silicon-I, substitutional indium impurity; DD-RSH-CAM (remark: may be too deep; this method missed its lab check); transition level above valence band (0/-1): 0.38 eV; transition level below conduction band (0/-1): 0.70 eV; vs measured: Si (Fd-3m): defect level above the valence band 0.16 eV (for In, 300 K, acceptor), defect level above the valence band 0.16 eV (for In, deep acceptor)
alpha-quartz silica, vacancy-hafnium pair (V_O–Hf_Si), total spin moment of 1 μB in the +1 charge state and 0 μB in the 0 charge state; r2SCAN (remark: one charge is never the lowest (negative U); this method missed its lab check); transition level above valence band (+1/0): 1.79 eV; transition level below conduction band (+1/0): 4.82 eV
cubic scandium oxide in #206, substitutional boron on the scandium site, substitutional on Wyckoff letter d (multiplicity 24), surrounded by 6 oxygen atoms averaging 2.12 Å away; DD-RSH-CAM (remark: a charge may not be stable; the host's gap may be too wide); transition level above valence band (+1/0): 2.11 eV; transition level below conduction band (+1/0): 5.16 eV
bixbyite indium oxide in #206, oxygen divacancy (V_O–V_O), lowest-energy configuration for each charge state; HSE06 (remark: the pair may not be bound; its two charges lie on unlike sites or axes; not checked against measurements); transition level above valence band (+4/+2): 1.51 eV
MgO (magnesium oxide) in #225, interstitial nickel atom; HSE06 (remark: a lower state may be missing; less sure for a partly filled d or f shell; a charge may not be stable; the carriers may be the host's own; the host's gap may be too narrow; this method missed its lab check); transition level above valence band (+3/+2): 0.05 eV; transition level below conduction band (+3/+2): 6.49 eV
InGaZnO4 (IGZO) in #10, substitutional rhodium on the gallium site, ordered-cation model, N↑ − N↓ equivalent to 1 μB at q = +1 and 2 μB at q = 0; HISS (remark: this method missed its lab check); transition level above valence band (+1/0): 1.73 eV; transition level below conduction band (+1/0): 2.31 eV
O interstitial in amorphous In-Zn-O (In:Zn = 1:3), at a site where it rests at charge 0 as a peroxide ion, with O bonded to Zn at 2.00 Å, Zn at 2.08 Å, Zn at 2.22 Å, and O bonded to Zn at 2.04 Å, In at 2.13 Å, Zn at 2.13 Å; HSE06 (relaxed in HSE06) (remark: a learned potential made the glass; not checked against measurements, and a related check on crystals missed; one site in one model); transition level above valence band (0/-2): 1.39 eV
interstitial Ru in amorphous AlN, averaged over cells with only the lowest-energy site of each counted; r2SCAN+rVV10 on r2SCAN geometries (remark: not checked against measurements; a learned potential made the glass); transition level above valence band (+2/+1): 0.57 eV; transition level above valence band (+1/0): 1.02 eV; transition level above valence band (0/-1): 1.83 eV
wurtzite GaN in P63mc, Cu on Ga's site, net spin 1 μB at charge -1 and 0 μB at charge -2; DD-r2SCAN; transition level above valence band (-1/-2): 3.24 eV; transition level below conduction band (-1/-2): 0.45 eV
2H-MoS2 in P63/mmc, In on Mo's site; G0W0@r2SCAN + r2SCAN+rVV10 relaxation energies (remark: a lower state may be missing; a doubtful quasiparticle; not converged with the cell's size; not checked against measurements); transition level above valence band (0/-1): 0.49 eV
Ge on Sn's site in free-standing monolayer 1T-SnS2; dielectric-dependent range-separated hybrid r2SCAN (remark: depends on the cell's size; such values missed their lab check); transition level above valence band (0/-1): 3.19 eV; transition level below conduction band (0/-1): 0.39 eV; transition level relative to the vacuum level (0/-1): -4.84 eV
2H-molybdenum diselenide, substitutional carbon on the molybdenum site; G0W0@r2SCAN + r2SCAN+rVV10 relaxation energies (remark: a charge may not be stable; not converged with the cell's size; not checked against measurements); transition level above valence band (-1/-2): 1.16 eV
monoclinic hafnium oxide, substitutional bismuth on the hafnium site, total spin moment of 0 μB in the +1 charge state and 1 μB in the 0 charge state; HISS (remark: one charge is never the lowest (negative U); this method missed its lab check); transition level above valence band (+1/0): 2.73 eV; transition level below conduction band (+1/0): 3.85 eV
Ta3N5 in Cmcm, Hf on Ta's site, on the 4c site with 6 N neighbours at a mean 2.08 Å; r2SCAN with HSE06 band edges (remark: spin-orbit coupling matters here, and is left out; less sure for a partly filled d or f shell; this method missed its lab check); transition level above valence band (+3/-1): 0.65 eV; transition level below conduction band (+3/-1): 1.62 eV
4H-silicon carbide, interstitial nitrogen atom; HSE06 (remark: a lower state may be missing; the host's gap may be too narrow; this method missed its lab check); transition level above valence band (+1/0): 0.93 eV; transition level below conduction band (+1/0): 2.21 eV; transition level above valence band (0/-1): 2.05 eV; transition level below conduction band (0/-1): 1.09 eV
vacancy–substitutional complex V_S–Y_W in a freestanding 2H-WS2 sheet; r2SCAN+rVV10+SOC (remark: such values missed their lab check); transition level above valence band (-1/-2): 1.71 eV; transition level below conduction band (-1/-2): 0.00 eV; transition level relative to the vacuum level (-1/-2): -4.01 eV
α-alumina in #167, substitutional silver on the aluminum site, lowest-energy configuration for each charge state; DD-r2SCAN (remark: not checked against measurements); transition level above valence band (-1/-2): 4.80 eV; pressure coefficient of the transition level's height above the valence band (-1/-2): 21 meV/GPa; pressure coefficient of the transition level's depth below the conduction band (-1/-2): 29 meV/GPa
c-boron nitride, interstitial tantalum atom; r2SCAN with HSE06 band edges (remark: a lower state may be missing; not converged with the cell's size; spin-orbit coupling matters here, and is left out; less sure for a partly filled d or f shell; an unsure finite-size correction; a charge may not be stable; the host's gap may be too narrow); transition level above valence band (+2/+1): 2.02 eV; transition level below conduction band (+2/+1): 3.77 eV
α-silicon nitride, substitutional lanthanum on the silicon site, Wyckoff position 6c, coordinated by 4 N at an average distance of 1.74 Å; DD-RSH-CAM (remark: less sure for a partly filled d or f shell; the carriers may be the host's own; a charge may not be stable; this method missed its lab check); transition level above valence band (+3/+2): 0.66 eV; transition level below conduction band (+3/+2): 6.59 eV
sinoite (disilicon dinitride oxide), nitrogen vacancy, total spin moment of 1 μB in the 0 charge state and 0 μB in the -1 charge state; DD-r2SCAN (remark: the same atoms are lower as another defect); transition level above valence band (0/-1): 4.62 eV; transition level below conduction band (0/-1): 3.42 eV
YAl3N4 in #8, interstitial oxygen atom, ordered alloy; r2SCAN with HSE06 band edges (remark: a lower state may be missing; the host's gap may be too narrow); transition level above valence band (0/-2): 2.24 eV; transition level below conduction band (0/-2): 1.47 eV
monoclinic zirconia, interstitial zinc atom; DD-RSH-CAM (remark: a lower state may be missing; this method missed its lab check); transition level above valence band (+2/0): 4.98 eV; transition level below conduction band (+2/0): 1.31 eV
P on Te's site in free-standing monolayer 2H-MoTe2; rev-vdW-DF2 (remark: such values missed their lab check); transition level above valence band (+1/0): -0.11 eV; transition level below conduction band (+1/0): 1.21 eV; transition level relative to the vacuum level (+1/0): -5.19 eV; transition level above valence band (0/-1): 0.46 eV; transition level below conduction band (0/-1): 0.65 eV; transition level relative to the vacuum level (0/-1): -4.62 eV
monoclinic gallium oxide, interstitial titanium atom; G0W0@r2SCAN + r2SCAN relaxation energies (remark: a lower state may be missing; less sure for a partly filled d or f shell; an unsure finite-size correction; the host's gap may be too narrow; not converged with the cell's size; not checked against measurements); transition level above valence band (+4/+3): 3.48 eV; transition level above valence band (+3/+2): 3.81 eV